added boron atom in amorphous Ti35Si22N43, mean over cells, no tunneling by RPBE + harmonic transition-state theory on rescaled r2SCAN geometries and vibrations (remark: not checked against measurements; a most stable site has a host atom moved to another place, and a lower one may have been missed; an unconverged hop may be higher; for H in metallic glasses such barriers are mostly above the measured ones; a learned potential made the glass; may be off by several orders of magnitude) -> log10 of the diffusivity in m²/s (25 °C) -41.0, log10 of the diffusivity in m²/s (100 °C) -34.1, log10 of the diffusivity in m²/s (400 °C) -21.8
Pd2 Si1 [P-62m], chlorine diffusing interstitially, on the way Cl takes a site of Pd and pushes that atom out, in the fastest direction, nearly isotropic by r2SCAN + harmonic transition-state theory (remark: not checked against measurements; the whole cell distorts at a saddle, so it may depend much on the cell's size; the small cell strains the saddle, raising its energy; the barrier within one plane is at rougher settings; one hop wasn't confirmed by a DFT saddle, so a barrier may be higher; a lower path may have been missed) -> log10 of the diffusivity in m²/s (100 °C) -35.1, log10 of the diffusivity in m²/s (400 °C) -22.4, log10 of the diffusivity in m²/s (800 °C) -16.2, activation energy of diffusion (Arrhenius slope at 400 °C) 2.22 eV, log10 of the diffusion prefactor D0 in m²/s (400 °C) -5.7
Ir1 Si1 [Pnma], bromine diffusing interstitially, at rest Br takes a site of Si and pushes that atom out, in the fastest direction, along [010] by RPBE + harmonic transition-state theory on rescaled r2SCAN geometries and vibrations (remark: not checked against measurements; the lowest interstitial has a host atom off its site, which may take a high barrier to reach; the small cell strains the interstitial, raising its energy; the small cell strains the saddle, raising its energy; most of the impurity would be trapped at vacancies, so a measured diffusivity would be lower) -> log10 of the diffusivity in m²/s (100 °C) -25.2, log10 of the diffusivity in m²/s (400 °C) -17.1, log10 of the diffusivity in m²/s (800 °C) -13.4, activation energy of diffusion (Arrhenius slope at 400 °C) 1.33 eV, log10 of the diffusion prefactor D0 in m²/s (400 °C) -7.2
V [Im-3m], boron diffusing interstitially by r2SCAN+rVV10 + harmonic transition-state theory on rescaled r2SCAN geometries and vibrations (remark: the same calculation in r2SCAN missed its lab check on diffusivities; run without spin, though r2SCAN would give the crystal moments) -> log10 of the diffusivity in m²/s (100 °C) -13.5, log10 of the diffusivity in m²/s (400 °C) -10.1, log10 of the diffusivity in m²/s (800 °C) -8.6, activation energy of diffusion (Arrhenius slope at 400 °C) 0.56 eV, log10 of the diffusion prefactor D0 in m²/s (400 °C) -6.0